compound & symmetry & method & remark & average DOS within approximately ±0.4 eV of the Fermi level [states/eV per atom] & spin polarization near the Fermi level [%] \\
\hline
Hf3VO8 & Amm2 & GGA-PBE & doubtful & 0.176 & 99.87 \\